DFT results

A titanium-on-yttrium substitution in γ-Y2Si2O7 (1 of 8 replaced) was studied in r2SCAN+D3(BJ), where its total spin moment m_s of the cell equals 1 μB and its maximum local spin moment equals 0.789 μB.
A neutral vacant platinum site (next to 4 Mn and 8 Pt) in tetragonal MnCoPt6 (#123) (32 atoms per supercell) was studied in r2SCAN (remark: not the ground state; doubtful), where its total spin moment m_s of the cell equals 31.49 μB.